Simulation summary

Q: What does r2SCAN give for GdY3O6 (C2, #5)?
A: The elastic modulus c46 is -0.3 GPa.

Q: What does r2SCAN give for Sr3Pd8Cu (R3m, #160)?
A: The electric field gradient (EFG) V_zz at copper nuclei is -0.69 ×10²¹ V/m², the EFG asymmetry parameter η at the Cu site is 0.00, the magnitude of e²qQ/h at the Cu site is 3.69 MHz and the max. NQR freq. (Cu) is 1.85 MHz.

Q: What does r2SCAN give for LaMn2Al9 (P6/mmm, #191)?
A: The electric field gradient (EFG) V_zz at lanthanum nuclei is -5.10 ×10²¹ V/m², the EFG asymmetry parameter η at the La site is 0.00, the magnitude of e²qQ/h at the La site is 25.4 MHz, the max. NQR freq. (La) is 5.45 MHz, the electric field gradient (EFG) V_zz at manganese nuclei is 2.53 ×10²¹ V/m² and the EFG asymmetry parameter η at the Mn site is 0.00.

Task: estimate the r2SCAN result for TaVSi (P-62m).
Answer: average Ta Bader charge 0.83 e, average V Bader charge 0.71 e and average Si Bader charge -1.54 e

Q: What does r2SCAN give for Sr3CaSn16 (Imm2, #44)?
A: The DOS at the Fermi level (SOC included) is 0.51 per eV per atom.

Q: What does HSE06 give for K6IBr3Cl2 (C2/m, #12)?
A: The computed VBM–CBM gap is 5.39 eV.

Q: What does r2SCAN give for SrCaCu2Si2 (P-3m1, #164)?
A: The imaginary dielectric function ε_2 (interband only) at 3 eV is 3.5 and the imaginary dielectric function ε_2 (interband only) at 5 eV is 6.1.

Q: What does r2SCAN give for CaTiPt2Al (I-4m2, #119)?
A: The mean ε2 over 800–2500 nm (interband only, no Drude term) is 28.